- LaRuC2 (Cmcm): SCAN (remark: doubtful: it includes the strain energy of another functional's geometry) E_form -0.29 eV per atom
- C (R-3m, No. 166): r2SCAN+rVV10 (remark: doubtful: the k-mesh, or the interpolation on it, may be too coarse; without LO-TO splitting) ω_max(Γ) 1613 cm⁻¹; vs measured: C (diamond, Fd-3m): highest zone-centre phonon = 1332 cm⁻¹ (single crystal, T2g, Raman)
- Rb₂CaSnO₄ (P2/m, No. 10): MACE-MPA-0+D3(BJ) (machine-learned potential) B0 78 GPa
- CdHg₂S₂Se (R3m, No. 160): BEEF-vdW (remark: without LO-TO splitting) ω_max(Γ) 257 cm⁻¹
- FeGe₂ (I4/mcm, No. 140): SevenNet-0 (machine-learned potential) atomic volume 14.4 Å³ per atom
- Pd3PtGe4 (Pm): PBEsol (remark: without LO-TO splitting) ω_max(Γ) 244 cm⁻¹
- Ca₃Hf₂PbO₉ (P-3m1, No. 164): r2SCAN mass density 6.512 g/cm3, mean distance to the closest neighbouring atom 2.148 Å, cell length a 5.777 Å, c lattice constant 7.308 Å, average of the 12 shortest interatomic distances from the Ca site 2.896 Å
- ordered Sc₀.₅In₀.₂₅Al₀.₂₅N (Pm, No. 6): PBEsol frequency of the lowest Γ-point optical mode (negative values denote imaginary frequencies) 113.3 cm⁻¹, one-third of the trace of the high-frequency dielectric tensor 6.461, isotropically averaged refractive index n(λ → ∞) 2.542
- Ba₁₀CaLa (I4/mmm, No. 139), +2% biaxial strain in the (100) plane: MACE-MPA-0 (machine-learned potential) (remark: without LO-TO splitting) ω_max(Γ) 110 cm⁻¹
- In5PAs4 (R3m): HSE06 atomic volume 27.9 Å³ per atom
- Hf₆ZnAg₅ (Cmm2, No. 35): PET-OMat-S (machine-learned potential) (remark: without LO-TO splitting) ω_max(Γ) 164 cm⁻¹
- TiCu4 (I4/m): AM05 atomic volume 12.2 Å³ per atom
- LaSiAl₃ (I4mm, No. 107): r2SCAN phonon-induced electrical resistivity parallel to the basal plane at 300 K 28.53 μΩ·cm, c-axis resistivity due to electron-phonon scattering at 300 K 19.74 μΩ·cm, total EPC strength λ 0.517, mean free path le of conduction electrons at 300 K 7.354 nm
- ordered LiIn₀.₅Al₀.₅S₂ (I-4, No. 82): HSE06 calculated E_gap 4.07 eV
- RhNiSb (P4/nmm, No. 129): AM05 E_form -0.32 eV per atom
- BaRuPb₂O₆ (R-3, No. 148), on the lattice of CaRuPb2O6: r2SCAN mean distance to the closest neighbouring atom 2.033 Å, average of the 6 shortest interatomic distances from the Ba site 2.466 Å